Calculated properties

- TiSnO₄ [I4̄m2], ε_biax = +4.5% in the (001) plane: HSE06+BSE exciton binding energy (lowest direct state) 0.702 eV, energy of the lowest optically active exciton 3.385 eV, real part of the complex refractive index at 589 nm with excitonic effects 2.329
- lead tetrachloride [C2/c], under 3 GPa pressure: G0W0+BSE exciton binding energy (lowest direct state) 0.628 eV, energy of the lowest optically active exciton 3.010 eV, real part of the complex refractive index at 589 nm with excitonic effects 2.155
- K₂CaH₃F [Immm], ε_biax = +1% in the (001) plane: HSE06+BSE exciton binding energy (lowest direct state) 1.194 eV, energy of the lowest optically active exciton 3.310 eV, real part of the complex refractive index at 589 nm with excitonic effects 1.877
- MgGeP2O8 [C2/m], -1% uniaxial strain along [001]: HSE06+BSE exciton binding energy (lowest direct state) 0.816 eV, real part of the complex refractive index at 589 nm with excitonic effects 1.786
- moganite (silica) [C2/c]: HSE06+BSE exciton binding energy (lowest direct state) 1.106 eV, real part of the complex refractive index at 589 nm with excitonic effects 1.603 [experimental value: SiO2 (phase not stated): refractive index = 1.55 (mean index); SiO2 (α-quartz, P3121): exciton binding energy = 0.6 eV (single crystal, approximate, absorption edge minus first exciton peak)]
- YScO₄ [Cm], (010)-plane biaxial strain: +2%, cell clamped out of plane: HSE06+BSE exciton binding energy (lowest direct state) 1.235 eV, energy of the lowest optically active exciton 4.126 eV, real part of the complex refractive index at 589 nm with excitonic effects 2.110
- Li₂BaTiO₄ [I4̄2m]: HSE06+BSE exciton binding energy (lowest direct state) 1.613 eV, energy of the lowest optically active exciton 4.934 eV, real part of the complex refractive index at 589 nm with excitonic effects 1.981
- zinc hexafluorotitanate [Fm3̄m]: HSE06+BSE exciton binding energy (lowest direct state) 2.705 eV, energy of the lowest optically active exciton 4.512 eV, real part of the complex refractive index at 589 nm with excitonic effects 1.612
- SrBiBO4 [C2/m]: HSE06+BSE exciton binding energy (lowest direct state) 0.575 eV, energy of the lowest optically active exciton 3.769 eV, real part of the complex refractive index at 589 nm with excitonic effects 2.252
- SrP2O6 [P-31m]: HSE06+BSE exciton binding energy (lowest direct state) 0.785 eV, real part of the complex refractive index at 589 nm with excitonic effects 1.817 [experimental value: SrP2O6 (amorphous): refractive index = 1.5614 (at 546 nm, metaphosphate glass)]
- Cs4AuI2Cl [P2/m]: HSE06+BSE exciton binding energy (lowest direct state) 1.408 eV, real part of the complex refractive index at 589 nm with excitonic effects 2.058
- copper(I) dicyanamide [Cmcm], ε_biax = -1% in the (001) plane: HSE06+BSE exciton binding energy (lowest direct state) 0.749 eV, energy of the lowest optically active exciton 3.277 eV, real part of the complex refractive index at 589 nm with excitonic effects 2.277